When the (100) facet of Zn2SiO4 (zinc orthosilicate) [I-42m] (11.8 Å thick) is calculated with HSE06, the ionization potential is 8.89 eV.
We ran LDA on the (100) facet of hafnium copper silicide (HfCu2Si2) [I4/mmm] (7.4 Å thick) and found that its work function is 4.66 eV.
We ran LDA on intermetallic Mg3PdIn [C2/m] (remark: doubtful: it includes the strain energy of another functional's geometry) and found that its formation energy is -0.36 eV per atom.
We ran PBEsol on Li substituting for Ga (14-fold site) in ScCoGa3 [Pm-3m] (1 in 18) and found that its density of states within about 0.4 eV of the Fermi level is 0.497 states/eV per atom.
When the (11-20) facet of lanthanum tantalum silicide (LaTaSi3) [P63/mmc] (6.2 Å thick) is calculated with HSEsol+SOC, the density of states within about 0.2 eV of the Fermi level is 0.437 states/eV per atom.
We ran r²SCAN+rVV10 on the V_Br (q = 0) defect in MoOBr4 [I4] (supercell size: 30 atoms) and found that its mean outward shift of the defect site's first shell of neighbours is 0.393 Å and its largest shift of a host atom is 0.430 Å.
When the Li_Ag defect in intermetallic Ca3Ag2Zn [C2/m] (substitution level 1/8) is calculated with HSE06, the density of states within about 0.4 eV of the Fermi level is 0.640 states/eV per atom.
When MgPt4PdSb [P4/mmm] is calculated with LDA, the density of states within about 0.4 eV of the Fermi level is 0.434 states/eV per atom.
We ran LDA on Si substituting for Sb (site 3 of 4) in Sb2S3 [P-1] (1 in 16) and found that its net spin moment of the cell is 1 μB and its largest spin moment on one atom is 0.578 μB.
We ran PET-OMat-S+D3(BJ) (machine-learned potential) on Ga5Al3Se5S3 [P3m1] and found that its formation energy is -0.66 eV per atom.
We ran r2SCAN on Ti2Pt2Pd [P4/mbm] and found that its lattice constant a is 7.351 Å and its lattice constant c is 2.957 Å.
We ran PET-OMat-S (machine-learned potential) on CoTi2Ge2 [P4/mbm] (remark: without LO-TO splitting) and found that its highest zone-center phonon frequency is 317 cm⁻¹.
When Rb3PoH [R-3m] is calculated with PBEsol, the calculated widest gap near the Fermi level is 2.111 eV and the calculated gap between filled and empty levels is 2.111 eV.
When the Au_Pb defect (site 1 of 4) in Pb4Sn3S6Se [Cm] (substitution level 1/12) is calculated with r²SCAN+rVV10 (remark: doubtful), the substitution energy is 1.72 eV.
When the S_O defect (site 1 of 14) in La2Si2O7 (lanthanum pyrosilicate) [P1] (substitution level 1/28) is calculated with HSE06, the substitution energy is 3.37 eV.
When a (110) thin film of intermetallic TiTaMn (about 11 Å thick, with hafnium in place of the outermost manganese) is calculated with HSE06, the density of states within about 0.2 eV of the Fermi level is 0.681 states/eV per atom.
When the S_Se defect (site 2 of 2) in ordered Mg0.5Cd0.5Se0.75Te0.25 [C2] (substitution level 1/12) is calculated with LDA, the calculated widest gap near the Fermi level is 1.232 eV and the calculated gap between filled and empty levels is 1.232 eV.
When the (010) facet of barium silver vanadium sulfide (BaAg2VS4) [I222] (10.5 Å thick) is calculated with r2SCAN, the density of states within about 0.2 eV of the Fermi level is 0.198 states/eV per atom, the spin polarisation near the Fermi level is 100 % and the largest spin moment on one atom is 1.676 μB.
We ran r2SCAN on intermetallic TiAgAl2 [P4/mmm] and found that its density of states within about 0.4 eV of the Fermi level is 0.459 states/eV per atom.
When Pb2SnSSe2 (11-20) [P-3m1] (4.2 Å thick) is calculated with HISS (remark: doubtful: it includes the strain energy of another functional's geometry), the surface energy is 0.15 J/m².
When the Cl_F defect (site 3 of 3) in indium fluoride (In2F3) [P-1] (substitution level 1/18) is calculated with PBEsol, the calculated widest gap near the Fermi level is 0.410 eV and the calculated gap between filled and empty levels is 0.410 eV.
When intermetallic Pd13Sn2 [P-1] is calculated with PBEsol, the formation energy is -0.31 eV per atom.
When the Mg_Cd defect (site 3 of 4) in cadmium mercury telluride (Cd4Hg3Te7) [R3m] (substitution level 1/12) is calculated with PBEsol (remark: doubtful: it includes the strain energy of another functional's geometry), the substitution energy is -0.96 eV.
When the (110) facet of barium selenide (Ba2Se3) [I41md] (6.4 Å thick) is calculated with rev-vdW-DF2, the electron affinity is 3.15 eV.
We ran optB88-vdW on intermetallic Sr8MgIn2 (010) [Immm] (9.6 Å thick) and found that its work function is 2.54 eV.
When Fe6Co3PtNi2 [P4/mmm] is calculated with PBEsol+DMFT, the largest lasting moment of a d shell in the paramagnet is 2.223 μB and the largest instantaneous moment of a d shell is 2.596 μB.
When intermetallic CoAuSn4 [P4/mmm] is calculated with BEEF-vdW, the calculated band gap is 0.00 eV.
We ran PBEsol on intermetallic V2CrCo [P4/mmm] and found that its density of states within about 0.4 eV of the Fermi level is 1.015 states/eV per atom, its spin polarisation near the Fermi level is 16.63 %, its shear modulus (Hill average) is 80.08 GPa, its Young's modulus (Hill average) is 215.6 GPa, its elastic constant C11 is 384.1 GPa and its elastic constant C12 is 168.2 GPa.
We ran r2SCAN on the P_In (q = 0) defect in ordered In0.2Al0.8P0.2As0.8 [Imm2] (50-atom supercell, referenced to the pure elements) and found that its formation energy is 2.52 eV.
When an atomically thin sheet of Co2TeO3Cl2 [P21/m] (thickness of 2 layers) is calculated with r²SCAN+rVV10, the cleavage energy is 0.80 J/m².
When ordered ZrSb0.5As0.25P0.25 (11-20) [P-3m1] (9.6 Å thick) is calculated with PBEsol, the work function is 4.00 eV.
When the Zn_Nb defect in A15 triniobium aluminide (substitution level 1/24) is calculated with PBEsol, the substitution energy is 0.00 eV.